Formula & Symmetry & System & Theory & Surface formation energy [J/m²] \\
\hline
orthorhombic W3O7(PO4) & No. 19 & (001) slab, terminated by O over WO, O, O and WO & DFT (r2SCAN) & 0.8 \\